Calculated properties

Within transition-state theory with Eckart tunneling on PW6B95-D3(BJ)//ωB97X-D3(BJ), the gas-phase silylation Cu(acac)2 + SiHCl3 = Cu(SiCl3)(acac) + Hacac (Hacac: acetylacetone (enol), acac: acetylacetonate) (remark: not checked against measurements) is found to have a log10(k∞/cm³ molecule⁻¹ s⁻¹) at 100 °C of -32.0, a log10(k∞/cm³ molecule⁻¹ s⁻¹) at 200 °C of -28.5, a log10(k∞/cm³ molecule⁻¹ s⁻¹) at 300 °C of -26.1 and a log10(k∞/cm³ molecule⁻¹ s⁻¹) at 400 °C of -24.4.

The reaction Si-O + H2 → Si-H + H-O of one molecule with one Si-O bond in glassy SiO_x at x = 1.5 (Si44O66 structural model) (at one 1.62 Å bond picked as typical, with the attacked Si bonded to 3 O and 1 Si, and the leaving O to 2 Si at an angle of 148° to the bond, with the molecule beside it, before it reacts) was studied in r²SCAN+rVV10 (remark: the glass is a bond-switching model), where its q_Bader(attacked Si) equals 2.47 e, its Bader charge on the leaving O atom equals -1.63 e, its Bader effective charge of the attacking H atom from the molecule equals 0.01 e and its partial charge (Bader) on the transferred H equals -0.01 e.

Co diffusion along the coincidence interface of Cu(111) with C-terminated 3C-SiC(-1-1-1) (lattices matched 13:9 by surface cells, in-plane rotation 13.9°, SiC lattice strained to fit by -1.4% and -1.4%) was studied in PBEsol (remark: the same calculation in r2SCAN missed its lab check; an idealized interface), where its substitutional Co energy relative to the most stable Co site there equals 0.00 eV and its relative energy of the substitutional Co–vacancy pair on Cu sites, referenced to the most stable Co state there equals 0.68 eV.

An In atom (bonded to 5 O; 3.41 Å from the defect) at interstitial H (charge -1; as H on metal; nearest metals Zn at 1.6 Å, In at 1.8 Å, Zn at 2.3 Å, Zn at 3.3 Å and In at 3.4 Å) in non-crystalline In-Zn oxide of metal composition In:Zn = 1:2 was studied in r²SCAN (remark: not checked against measurements; a learned potential made the glass; usually not the lowest form at this charge; without the cell's charged background, about 0.2 eV higher per unit of positive charge; with the core hole its sign may differ), where its In 1s binding energy shift in the initial-state approximation, relative to the In mean in the pristine film equals 0.07 eV and its defect-induced initial-state shift in the In 1s binding energy of the same atom equals 0.04 eV.

The reaction AsH2C(CH3)3(g) + Cl* → AsHC(CH3)3* + HCl(g) (exchange with a surface group; the molecule's H atom bonds to the surface group's Cl atom, and the rest of the molecule stays on the surface) at a surface Ga atom on otherwise bare GaP(110) surface (H* on a neighboring P, 1.25 nm² periodic cell) was studied in RPBE//r²SCAN+rVV10 (remark: not checked against measurements), where its adsorption energy E_ads of the reactant (negative = exothermic) equals -0.20 eV and its reaction energy from separated reactants to separated products equals 1.06 eV.

Within RPBE on r²SCAN geometries, an interstitial Rh atom (Rh_{i}) in tetragonal Ta4N3 [I4/mmm, #139] (vacancy-ordered B1 superstructure) (remark: not checked against measurements) is found to have a Rh defect formation energy (reference: elemental bulk Rh) of 4.41 eV.

Within rev-vdW-DF2, the reaction TiCpCl3* → Ti(cyclo[CCHCHCHCH])Cl3* + H* on Al-terminated Al3Ti(110) precovered with 17.1 H per nm² (periodic surface cell of 1.4 square nanometres) (remark: this method missed its lab check on clean surfaces' barriers; the surface itself rearranges; the layer rearranges into a higher form than its reference, and a lower one may exist; the search may have missed a lower arrangement of the layer; any barrier to entering the layer is left out) is found to have a transition-state energy referenced to the vapor-phase reactant of 0.11 eV.

Si3H8(a) → SiH3SiHSiH3(a) + H(a) on Si-terminated t-MoSi2(112) predosed to a coverage of 6.5 Br atoms/nm² (periodic surface cell of 1.24 square nanometres) was studied in r²SCAN+rVV10//rev-vdW-DF2 (remark: the same calculation in rev-vdW-DF2 missed its lab check on clean surfaces' barriers; the layer has a lower arrangement that the search missed; the surface itself rearranges; the layer rearranges into a higher form than its reference, and a lower one may exist), where its transition-state energy referenced to the vapor-phase reactant equals 0.74 eV and its difference in gas-referenced transition-state energy between the covered and clean surfaces (covered − clean) equals 0.94 eV.

Within harmonic transition-state theory on optB88-vdW//rev-vdW-DF2, the elementary step Al(CH3)2Cl* → Al(CH3)Cl* + CH3* on CoAl(110) (Al/Co termination) precovered with 3.3 PF3 per nm² (periodic surface cell of 0.91 square nanometres) (remark: the same calculation in rev-vdW-DF2 missed its lab check on clean surfaces' barriers; an adsorbate has partly split; may be too fast, as any rise to the separated fragments isn't counted) is found to have a lg(k_fwd/s⁻¹) at 200 °C of 10.3, a lg(k_fwd/s⁻¹) at 300 °C of 10.6 and a lg(k_fwd/s⁻¹) at 400 °C of 10.8.

An O atom (neighbours In at 2.07 Å (which has 5 O), In at 2.09 Å (6 O), In at 2.09 Å (6 O)) in non-crystalline In-Ga oxide of metal composition In:Ga = 1:1 (quenched sample no. 8, free of defects, convolved with a 1 eV broadening function, energies calibrated on the observed peak of ZnO) was studied in LAK with a full core hole on r²SCAN geometries (remark: not checked against measurements; a learned potential made the glass), where its oxygen K-edge photoabsorption cross section at peak 1 of 2 equals 0.99 Mb and its absolute height of the 2nd of 2 peaks in the oxygen K-edge absorption spectrum equals 0.71 Mb.

Sc,Mo-codoped polar orthorhombic HfO2 (Pca2₁) with 6.25% Sc and 3.12% Mo on the cation sites (0 GPa, Hf29Sc2MoO64 quasirandom supercell, single configuration) was studied in r²SCAN+rVV10 (remark: not checked against measurements), where its a-axis lattice parameter equals 5.229 Å, its unit-cell parameter b equals 5.008 Å and its c lattice parameter equals 5.039 Å.

The Mg–vacancy pair moving on the Nb sublattice in niobium (path: the lowest for long-range travel) was studied in RPBE (remark: a rival form or path lies close; the same calculation in PBEsol missed its lab check), where its minimum eigenvalue of ΔPij = Pij(saddle) − ⟨Pij(ground state)⟩, averaged over orientations, P being the elastic dipole tensor (positive for expansion) equals -4.0 eV, its second-largest eigenvalue of the migration dipole tensor P_sad − ⟨Pgs⟩, ground state averaged over its orientations, positive sign for dilation equals 1.6 eV and its maximum eigenvalue of the elastic dipole difference P_saddle − ⟨Pgs⟩, with ⟨ ⟩ the average over orientations (positive = expansive) equals 2.2 eV.

An O atom (bonded to 2 In and 2 Zn; 3.52 Å from the defect) at an O vacancy with one H 4.4 Å away (charge -1; as H on metal; the missing O was bonded to 3 In; the metals nearest to the vacant site are In at 1.5 Å, In at 2.2 Å, Ga at 2.5 Å, In at 2.7 Å and In at 3.5 Å) in amorphous indium gallium zinc oxide with an atomic ratio of In:Ga:Zn = 3:1:2 was studied in LAK on r²SCAN geometries (remark: such values missed their lab check; a learned potential made the glass; it may ionize in a larger cell; metals trap two of the electrons, and in HSE06 such forms are almost never as stable as charge +1; includes a lasting rearrangement of the glass), where its ¹⁷O quadrupole coupling constant (C_Q) equals 2.24 MHz.

a single Pt adatom at an A step (with a square microfacet) of Al(111) was studied in RPBE (remark: the same calculation in r2SCAN+rVV10 missed its lab check on metal adatoms; the adatom is metastable, as it's lower once it enters or rearranges the surface), where its adsorption energy of the adatom attached to the step from the lower terrace, free-atom reference (negative = bound) equals -6.563 eV.

Within LAK on r²SCAN geometries, an O atom (bonded to 1 Ga and 3 Zn at 1.90 to 2.30 Å) (the lower in coupling of 2 such) in amorphous Ga-Zn oxide (Ga:Zn = 1:2) (defect-free, quenched sample 5) (remark: such values missed their lab check; a learned potential made the glass) is found to have a ¹⁷O quadrupole coupling constant (C_Q) of 2.39 MHz.

Within r²SCAN+rVV10, a surface O atom (bonded to 2 Hf, and to Ta of the adsorbate; 0.6 Å below the adsorbate-free surface's top heavy atom) beside the adsorbed product of the step O-H* + Ta(NMe2)5 → O-Ta(NMe2)4* + HNMe2 on hydroxylated monoclinic HfO2(-111), with 2.3 terminal OH and 2.3 bridging OH per nm² (coverage 0.76 per nm²) (remark: the product may have lower forms) is found to have a d_min(O–Hf) of 2.08 Å, a length of the longest oxygen–hafnium bond of 2.21 Å and a substrate–adsorbate bond distance d(O–Ta) of 1.97 Å.

Within HSE06, a Ga-on-Zn antisite defect next to a native O interstitial (Ga_{Zn}–O_{i}) in monoclinic IGZO [P2/m, #10] (cation-ordered structure, total magnetic moment 0 μB for q = +1 and 1 μB for q = 0, metastable configuration at q = +1) (remark: a lower electronic state was found; one charge is never the lowest (negative U); the pair isn't bound at some charges; one vibration describes it poorly; from an extrapolated curve; such barriers missed their lab check, and real ones can be far lower) is found to have a classical activation energy for electron capture at charge +1, from the CC diagram of 0.77 eV, a nonradiative electron capture barrier in the Marcus approximation, charge state +1 before capture of 0.50 eV and a Marcus hole-capture barrier, q = 0 of 0.12 eV.

Within PBEsol on HSE06 geometries, Ge-site Ni (NiGe) in rutile germanium dioxide [P42/mnm, #136] (charge -2, spin 1, about D2h symmetry, nucleus: Ge with 6 O at 1.81 to 1.96 Å, 3.39 Å from the atom with the most spin, mean of 4 alike) is found to have an e²qQ/h of ⁷³Ge of -11.0 MHz and a net unpaired spin inside the atomic Voronoi polyhedron of 0.002 electrons.

Within RPBE on rescaled r²SCAN geometries, an isolated [100] wire in vacuum, 1.86 nm in diameter, of tetragonal tantalum arsenide [I41md, #109] (54 atoms per unit cell, composition Ta27As27, T = 300 K, transport along the wire axis) (remark: not checked against measurements; partly reconstructed from the ideal cut) is found to have a ballistic Landauer conductance at μ − EF = -0.2 eV of 8.22 G₀, a ballistic Landauer conductance at μ − EF = -0.1 eV of 7.12 G₀, a ballistic Landauer conductance at μ − EF = +0.1 eV of 6.94 G₀ and a ballistic Landauer conductance at μ − EF = +0.2 eV of 8.93 G₀.

a free-standing (101) slab of polar orthorhombic (Pca21) ZrO2 with 8 cation layers (polar c axis, 1×2 supercell, 3 F⁻ adsorbed on the positive surface and as many O replaced by F on the negative surface per 74 Å² cell) was studied in one-shot HSE06 on r²SCAN+rVV10 orbitals and geometries (remark: not checked against measurements; the bare film is only metastable), where its ionization energy shift with respect to the bare film (referenced to the bulk band edge, average of both faces) equals 0.62 eV.

The etch reaction PdCl2(s) + NMe3(g) → PdCl2(NMe3)(g) of bulk PdCl2 [Pnnm] was studied in r²SCAN+rVV10, where its overall reaction energy per removed atom equals 1.08 eV.

An In atom (with a share of the trapped electrons; neighbours O at 2.22, 2.24, 2.25 and 2.31 Å; nearest metal Ga at 2.75 Å; 1.69 Å from the defect) at an O vacancy holding one H (charge -1; as H on metal; the missing O was bonded to 1 In and 2 Ga; nearest metals Ga at 1.6 Å, In at 1.7 Å, Ga at 2.1 Å, Ga at 3.2 Å and Ga at 3.8 Å) in non-crystalline In-Ga oxide of metal composition In:Ga = 1:2 was studied in HSE06 ΔSCF on r²SCAN geometries (remark: not checked against measurements; a learned potential made the glass; metals trap two of the electrons, and in HSE06 such forms are almost never as stable as charge +1; without the cell's charged background, about 0.2 eV higher per unit of positive charge), where its In 3d binding energy relative to the average for indium in the defect-free film equals -0.39 eV.

Within RPBE//r²SCAN+rVV10, the etch step (*Ge)3GeCl + HCl(g) → (*Ge)2GeCl2 + *GeH (HCl breaking the Ge-Ge back bond) on Ge(111) surface with each topmost Ge atom bonded to one H atom (lateral cell size: 1.25 nm²) (remark: r2SCAN+rVV10 missed its lab check on barriers) is found to have an Ea (from the adsorbed state) of 2.33 eV, an ETS (relative to separated reactants) of 2.31 eV and a reverse activation barrier of 1.24 eV.

Within DD-PBE0 on HSE06 geometries, Cl on O's site next to Ge on Al's site in alpha-Al2O3 [R-3c] (charge -1, spin 1/2, about C1 symmetry, nucleus: Cl with 3 Al at 2.12 to 2.22 Å and 1 Ge at 2.65 Å, part of the defect, 2.65 Å from the atom with the most spin) (remark: the sign means little, as η is near 1) is found to have a ³⁵Cl NQCC of 16.9 MHz.

Si-site Pd (PdSi) in zinc-blende SiGe (an ordered alloy, charge +2, atom: Si with 4 Ge at 2.39 to 2.42 Å, 3.9 Å from the defect) was studied in r²SCAN ΔSCF (remark: such values missed their lab check; one k-point can split like atoms by about 0.3 eV; the frozen core may make Si's shifts 10 to 20% too large; less sure, as charge may have moved towards the hole), where its Si 2p XPS chemical shift relative to the defect-free host equals 0.40 eV and its ΔEB(Si 2p) due to final-state effects (vs. the pristine host) equals -0.05 eV.

One impact of a neutral 5 eV H atom on clean W(110) (normal incidence, impact parameters 0.87 Å to top-layer W and 0.84 Å to W at depth 2.1 Å, slab at 0 K, depth measured from the topmost host atom, positive inward) was studied in r²SCAN molecular dynamics (remark: one trajectory, not a mean; leaves out the loss to the electrons, which may be larger), where its ΔPE at 9.5 fs equals -1.22 eV, its ΔPE at 11.5 fs equals 0.26 eV, its ΔPE at 16.7 fs equals -2.16 eV, its ΔPE at 21.9 fs equals -1.36 eV, its ΔPE at 29.7 fs equals -0.22 eV and its ΔPE at 35.8 fs equals -0.05 eV.

Pt in place of one Ti atom 0.8 Å below the Si/Ti-terminated TiSi(210) surface (axes b < c < a) was studied in rev-vdW-DF2, where its Pt height above the topmost atoms of the clean surface equals -0.94 Å, its off-site relaxation distance of platinum equals 0.11 Å, its nearest Pt–Si separation equals 2.43 Å, its Bader effective charge of Pt equals -1.09 e and its maximum displacement of the host atoms equals 0.07 Å.

Within r²SCAN+rVV10, a Si dangling bond back-bonded to three N atoms near the interface of Si3N4 on the polar faces of Al0.25Ga0.75N (1.0 Å into the amorphous Si3N4 from interface 2, the N face, (000-1), of Al0.25Ga0.75N against Si3N4, total charge 0, reaction: Si-H + H′2 → Si-H′ + HH′) (remark: one path at one site in one model; not checked against measurements) is found to have an energy barrier from the initial state to the transition state of 1.72 eV, a reverse energy barrier of 2.43 eV and a reaction energy, ΔE of -0.71 eV.

Within r²SCAN with HSE06 band edges, Sc-site Sr (SrSc) in cubic scandium oxide (8a site, CN = 6 (O), d_avg = 2.12 Å) (remark: this method missed its lab check) is found to have an upper limit of the stable charge-state range of 1 e.

An interstitial H atom next to an interstitial H atom (H_{i}–H_{i}) in β-silicon nitride (net magnetization 0 μB (q = +2), 1 μB (q = +1)) was studied in HISS (remark: one charge is never the lowest (negative U); the pair isn't bound at some charges; from an extrapolated curve; such values missed their lab check), where its reorganisation energy λ for q = +1, starting at the q = +2 equilibrium geometry equals 2.40 eV.

Within r²SCAN ΔSCF on r²SCAN+rVV10 geometries, a surface Si atom (bonded to 4 Ni and Si, and to Ti of the adsorbate; 0.2 Å above the adsorbate-free surface's top heavy atom) beside intact adsorbed Ti(OiPr)4 on clean (010)-oriented NiSi surface (Pnma convention, b shorter than a and c) (0.44 nm⁻² coverage) (remark: its lab check passed, but had no case like this; the thin slab distorts; the surface is metastable, as it has a lower form; partly dissociated, with a bond stretched by over 18%) is found to have a Si 2p3/2 core-level binding energy relative to EF (calibrated against one experimental peak) of 98.71 eV, a ΔBE(Si 2p3/2) vs. the substrate peak of -0.86 eV, a Si 2p3/2 BE shift from the substrate line (initial-state part only) of -0.76 eV and a final-state contribution to the Si 2p3/2 core-level shift relative to the substrate peak of -0.10 eV.

Hf-site La next to an interstitial H atom (La_{Hf}–H_{i}) in HZO [Pc, #7] (polar orthorhombic phase, Hf and Zr in alternate (001) planes, charge -1, spin 1/2, about C1 symmetry, nucleus: Zr with 7 O at 2.07 to 2.30 Å, with the most spin) was studied in HSE06 (remark: hardly checked against measurements for such a metal; this charge is never the stable one; much of the isotropic part may be the PAW potential's error; the isotropic part is numerically unsure by about 3 MHz; the orbital term is left out, and may be large; the isotropic part lacks core polarization), where its ⁹¹Zr hyperfine interaction tensor eigenvalue closest to zero equals -14.3 MHz, its ⁹¹Zr principal hyperfine coupling constant of intermediate magnitude equals 32.8 MHz and its zirconium-91 principal hyperfine coupling (largest in magnitude) equals 36.4 MHz.